Computed values

transition-state theory on ωB97M-V//r2SCAN+rVV10 predicts that the reaction HfCl4 → HfCl3* + Cl* at a full inhibitor layer of methanethiol (bound by MeSH + OH* → CH3S* + H2O; 3.3 per nm²) on a-HfO2 (6.7 OH/nm²) (supercell area 1.19 nm², p_gas = 10 Pa) (remark: not checked against measurements; from a constrained structure, not a true saddle; one patch of a glass that a learned potential made; the constraint may raise the top; with estimated vibrations) has a log10 of the rate constant of the reaction from the adsorbed state in s⁻¹ (250 °C) of 4.9. optB88-vdW//r2SCAN+rVV10 predicts that the reaction O-[C4H12NSi]* + Mo(NMe2)4 → O-Mo(NMe2)3* + [C4H12NSi]NMe2 (Mo(NMe2)4 = tetrakis(dimethylamido)molybdenum) at a full inhibitor layer of bis(dimethylamino)dimethylsilane (bound by SiMe2(NMe2)2 + H* → SiC4H12N* + C2H7N; 2.1 per nm²), less one molecule per cell, on a-SiO2 (4.1 OH/nm²) (1.45 nm² surface unit cell) (remark: not checked against measurements; an unconfirmed saddle; one patch of a glass that a learned potential made; the reference layer relaxed to a lower form; the slab has a lower form) has a transition-state energy (relative to the separated reactants) of 1.05 eV and an activation barrier (from the adsorbed state) of 2.06 eV. r2SCAN+rVV10 gives the reaction Hf(NMe2)4 → C8H23HfN4* + H* (by C-H scission; Hf(NMe2)4 = tetrakis(dimethylamido)hafnium) at a full inhibitor layer of butylsilane (bound by SiH3(nBu) → SiC4H11* + ½ H2; 4.7 per nm²) on clean W(110) (1.48 nm² surface unit cell) a reacting C-H distance at the transition state of 1.96 Å, a reacting H-W distance at the transition state of 1.94 Å and a reacting C-W distance at the transition state of 3.83 Å. transition-state theory on rev-vdW-DF2//r2SCAN+rVV10 predicts that the reaction Si(OH)(OtBu)3 → Si(OH)(OtBu)2* + OtBu* (Si(OH)(OtBu)3 = tris(tert-butoxy)(hydroxy)silane) at a full inhibitor layer of butanethiol (bound by BuSH → C4H9S* + ½ H2; 5.7 per nm²) on clean Ru(0001) (supercell area 1.57 nm², p_gas = 10 Pa) (remark: not checked against measurements; a surface atom is drawn up, over an unknown barrier; from a constrained structure, not a true saddle; the final products' energy is unknown; with estimated vibrations) has a log10 of the net rate per site in s⁻¹, ignoring competing reactions (150 °C) of -84.1, a log10 of the net rate per site in s⁻¹, ignoring competing reactions (250 °C) of -68.8 and a log10 of the net rate per site in s⁻¹, ignoring competing reactions (350 °C) of -58.4.